Calculated properties

According to LDA+U, PrOI (Cmme) has a maximum local spin moment of 1.889 μB. At the WC level, orthorhombic SrCa$_3$Ge$_2$O$_8$ (Amm2, orthorhombic) (remark: doubtful: it includes the strain energy of another functional's geometry) shows an E$_f$ of -2.6 eV/atom. According to MACE-MPA-0 (machine-learned potential), monoclinic Cu$_4$SnSiTe$_6$ (Cm, monoclinic) has an incompressibility of 46 GPa. At the LDA level, the $\mathrm{Hg_{Ga}}$ defect in hexagonal Ti$_4$GaSiC$_2$ (P$\bar{6}$m2, hexagonal) (1 of 4 replaced) shows a density of states within about 0.4 eV of the Fermi energy of 0.406 states/eV per atom. According to r2SCAN+rVV10, the neutral $\mathrm{Pb_{i}}$ defect in monoclinic MgPb$_3$SnS$_5$ (Cm, monoclinic) (30-atom host supercell, chemical potentials taken from the elemental phases) has a formation energy E$_f$ of 2.5 eV. At the r2SCAN+rVV10 level, the neutral $\mathrm{Va_{Co}}$ defect in hexagonal Ti$_5$Co (P6$_3$/mmc, hexagonal) (36-atom supercell) (remark: doubtful: the average over energy may be far from the value at the Fermi level itself, and can even change the other way) shows a density of states within about 0.4 eV of the Fermi energy of 1.168 states/eV per atom. At the BEEF-vdW level, the (110) surface of ScZrRuCo (F-43m) (4.5 Å film) shows a density of states within about 0.2 eV of the Fermi energy of 0.795 states/eV per atom. At the HSE06 level, tetragonal Sc$_2$Te (I4/mmm, tetragonal) shows a calculated E$_{gap}$ of 0.0 eV.